Y-Nb-Ru compound YNbRu2 (P4/mmm), 99Ru Mössbauer spectrum / r²SCAN / isomer shift against Ru metal (Ru) -0.04 mm/s / quadrupole coupling (Ru) 0.15 mm/s / field gradient Vzz (Ru) 1.97 ×10²¹ V/m² / field gradient's asymmetry (Ru) 0.00
YRuGe2 (Immm), 99Ru Mössbauer spectrum / r²SCAN / isomer shift against Ru metal (Ru) -0.29 mm/s / quadrupole coupling (Ru) -0.65 mm/s / field gradient Vzz (Ru) -8.33 ×10²¹ V/m² / field gradient's asymmetry (Ru) 0.10
Y-Ru-Pd compound Y4RuPd (C2/c), 99Ru Mössbauer spectrum / r²SCAN / isomer shift against Ru metal (Ru) 0.19 mm/s / quadrupole coupling (Ru) 1.11 mm/s / field gradient Vzz (Ru) 14.3 ×10²¹ V/m² / field gradient's asymmetry (Ru) 0.62
barium ruthenium gold nitride Ba2RuAuN (P4/mmm), 99Ru Mössbauer spectrum / r²SCAN+rVV10 / isomer shift against Ru metal (Ru) 0.09 mm/s / quadrupole coupling (Ru) -1.82 mm/s / field gradient Vzz (Ru) -23.5 ×10²¹ V/m² / field gradient's asymmetry (Ru) 0.00
cesium silver ruthenium chloride Cs2AgRuCl6 (Fm-3m), 99Ru Mössbauer spectrum / r²SCAN+rVV10 / isomer shift against Ru metal (Ru) -0.71 mm/s / quadrupole coupling (Ru) 1.36 mm/s / field gradient Vzz (Ru) 17.6 ×10²¹ V/m² / field gradient's asymmetry (Ru) 0.00
Sc-Ta-Fe-Ru compound ScTaFeRu (F-43m), 99Ru Mössbauer spectrum / r²SCAN / isomer shift against Ru metal (Ru) 0.12 mm/s / quadrupole coupling (Ru) -0.02 mm/s
V-Fe-Ni-Ru compound VFeNiRu (Pmmm), 99Ru Mössbauer spectrum / r²SCAN / isomer shift against Ru metal (Ru) 0.07 mm/s / quadrupole coupling (Ru) -0.50 mm/s / field gradient Vzz (Ru) -6.47 ×10²¹ V/m² / field gradient's asymmetry (Ru) 0.04
lanthanum ruthenium germanide La3RuGe2 (Pnma), 99Ru Mössbauer spectrum / r²SCAN / isomer shift against Ru metal (Ru) -0.21 mm/s / quadrupole coupling (Ru) 1.35 mm/s / field gradient Vzz (Ru) 17.4 ×10²¹ V/m² / field gradient's asymmetry (Ru) 0.29
Ti-Ru compound Ti5Ru (P6_3/mmc), 99Ru Mössbauer spectrum / r²SCAN / isomer shift against Ru metal (Ru) 0.31 mm/s / quadrupole coupling (Ru) 1.07 mm/s / field gradient Vzz (Ru) 13.8 ×10²¹ V/m² / field gradient's asymmetry (Ru) 0.00
Y-Ru-Sn compound Y3RuSn3 (C2/m), 99Ru Mössbauer spectrum / r²SCAN / isomer shift against Ru metal (Ru) -0.37 mm/s / quadrupole coupling (Ru) 0.39 mm/s / field gradient Vzz (Ru) 4.99 ×10²¹ V/m² / field gradient's asymmetry (Ru) 0.01
C12H16Cl3N8Ru (C2/c), 99Ru Mössbauer spectrum / r²SCAN+rVV10 / isomer shift against Ru metal (Ru) -0.40 mm/s / quadrupole coupling (Ru) -2.07 mm/s / field gradient Vzz (Ru) -26.8 ×10²¹ V/m² / field gradient's asymmetry (Ru) 0.40
V4RuRh3 (Pmc21), 99Ru Mössbauer spectrum / r²SCAN / isomer shift against Ru metal (Ru) 0.09 mm/s / quadrupole coupling (Ru) 0.15 mm/s / field gradient Vzz (Ru) 1.90 ×10²¹ V/m² / field gradient's asymmetry (Ru) 0.67
ruthenium iridium fluoride RuIrF6 (R-3), 99Ru Mössbauer spectrum / r²SCAN / isomer shift against Ru metal (Ru) -0.83 mm/s / quadrupole coupling (Ru) 1.37 mm/s / field gradient Vzz (Ru) 17.6 ×10²¹ V/m² / field gradient's asymmetry (Ru) 0.00
Er-Ru-Ga compound ErRuGa3 (Pm-3m), 99Ru Mössbauer spectrum / r²SCAN / isomer shift against Ru metal (Ru) -0.41 mm/s / quadrupole coupling (Ru) 0.23 mm/s / field gradient Vzz (Ru) 2.91 ×10²¹ V/m² / field gradient's asymmetry (Ru) 0.00
YSc2Ru2 (P4/mbm), 99Ru Mössbauer spectrum / r²SCAN / isomer shift against Ru metal (Ru) -0.02 mm/s / quadrupole coupling (Ru) -0.62 mm/s / field gradient Vzz (Ru) -8.00 ×10²¹ V/m² / field gradient's asymmetry (Ru) 0.26
O4RuSb (P2_1/c), 99Ru Mössbauer spectrum / r²SCAN / isomer shift against Ru metal (Ru) -0.56 mm/s / quadrupole coupling (Ru) -1.00 mm/s / field gradient Vzz (Ru) -12.9 ×10²¹ V/m² / field gradient's asymmetry (Ru) 0.51
calcium lanthanum ruthenium oxide Ca2LaRuO6 (Pc), 99Ru Mössbauer spectrum / r²SCAN / isomer shift against Ru metal (Ru) 0.07 mm/s / quadrupole coupling (Ru) -0.13 mm/s / field gradient Vzz (Ru) -1.71 ×10²¹ V/m² / field gradient's asymmetry (Ru) 0.56
LaNi2RuB (P4/mmm), 99Ru Mössbauer spectrum / r²SCAN / isomer shift against Ru metal (Ru) -0.39 mm/s / quadrupole coupling (Ru) -0.58 mm/s / field gradient Vzz (Ru) -7.48 ×10²¹ V/m² / field gradient's asymmetry (Ru) 0.00
yttrium niobium ruthenium silicide Y2NbRuSi2 (P-4m2), 99Ru Mössbauer spectrum / r²SCAN / isomer shift against Ru metal (Ru) -0.25 mm/s / quadrupole coupling (Ru) 0.39 mm/s / field gradient Vzz (Ru) 5.06 ×10²¹ V/m² / field gradient's asymmetry (Ru) 0.00
F6Hg3O2Ru (P-3m1), 99Ru Mössbauer spectrum / r²SCAN+rVV10 / isomer shift against Ru metal (Ru) -0.34 mm/s / quadrupole coupling (Ru) -1.94 mm/s / field gradient Vzz (Ru) -25.0 ×10²¹ V/m² / field gradient's asymmetry (Ru) 0.00
Ta-Co-Ru compound TaCoRu2 (P4/mmm), 99Ru Mössbauer spectrum / r²SCAN / isomer shift against Ru metal (Ru) 0.04 mm/s
Sc2RuAl (P4/mmm), 99Ru Mössbauer spectrum / r²SCAN / isomer shift against Ru metal (Ru) -0.06 mm/s / quadrupole coupling (Ru) 0.31 mm/s / field gradient Vzz (Ru) 4.06 ×10²¹ V/m² / field gradient's asymmetry (Ru) 0.00
Ti3TaRu4 (I4/mmm), 99Ru Mössbauer spectrum / r²SCAN / isomer shift against Ru metal (Ru) 0.01 mm/s / quadrupole coupling (Ru) -0.01 mm/s / field gradient Vzz (Ru) -0.118 ×10²¹ V/m² / field gradient's asymmetry (Ru) 0.01
CoRuRh2Ir4 (P2/m), 99Ru Mössbauer spectrum / r²SCAN / isomer shift against Ru metal (Ru) -0.10 mm/s / quadrupole coupling (Ru) -0.14 mm/s / field gradient Vzz (Ru) -1.79 ×10²¹ V/m² / field gradient's asymmetry (Ru) 0.70
Ti-Mn-Ru-Sn compound TiMnRuSn (I-4m2), 99Ru Mössbauer spectrum / r²SCAN / isomer shift against Ru metal (Ru) -0.38 mm/s / quadrupole coupling (Ru) 0.01 mm/s / field gradient Vzz (Ru) 0.068 ×10²¹ V/m² / field gradient's asymmetry (Ru) 0.00
Ru-Rh-Pt compound RuRh6Pt (P4/mmm), 99Ru Mössbauer spectrum / r²SCAN / isomer shift against Ru metal (Ru) -0.06 mm/s / quadrupole coupling (Ru) -0.05 mm/s / field gradient Vzz (Ru) -0.68 ×10²¹ V/m² / field gradient's asymmetry (Ru) 0.00
Ca-Ru-Zn compound Ca4RuZn (C2/c), 99Ru Mössbauer spectrum / r²SCAN / isomer shift against Ru metal (Ru) -0.05 mm/s / quadrupole coupling (Ru) -0.77 mm/s / field gradient Vzz (Ru) -10.0 ×10²¹ V/m² / field gradient's asymmetry (Ru) 0.13
sodium ruthenium fluoride Na6RuF12 (P-1), 99Ru Mössbauer spectrum / r²SCAN / isomer shift against Ru metal (Ru) 0.07 mm/s / quadrupole coupling (Ru) -0.13 mm/s / field gradient Vzz (Ru) -1.68 ×10²¹ V/m² / field gradient's asymmetry (Ru) 0.38
Hf-Ru-Pd compound Hf3RuPd2 (P4/mmm), 99Ru Mössbauer spectrum / r²SCAN / isomer shift against Ru metal (Ru) -0.05 mm/s / quadrupole coupling (Ru) -0.10 mm/s / field gradient Vzz (Ru) -1.24 ×10²¹ V/m² / field gradient's asymmetry (Ru) 0.00
Ca-Nb-Ru compound CaNbRu2 (P4/mmm), 99Ru Mössbauer spectrum / r²SCAN / isomer shift against Ru metal (Ru) -0.09 mm/s / quadrupole coupling (Ru) 0.15 mm/s / field gradient Vzz (Ru) 1.93 ×10²¹ V/m² / field gradient's asymmetry (Ru) 0.00
Cs2F4O2Ru (C2/m), 99Ru Mössbauer spectrum / r²SCAN / isomer shift against Ru metal (Ru) 0.12 mm/s / quadrupole coupling (Ru) -0.99 mm/s / field gradient Vzz (Ru) -12.8 ×10²¹ V/m² / field gradient's asymmetry (Ru) 0.05
Ti-Ru-Cu compound Ti2RuCu (P4/mmm), 99Ru Mössbauer spectrum / r²SCAN / isomer shift against Ru metal (Ru) 0.21 mm/s / quadrupole coupling (Ru) -0.23 mm/s / field gradient Vzz (Ru) -2.92 ×10²¹ V/m² / field gradient's asymmetry (Ru) 0.00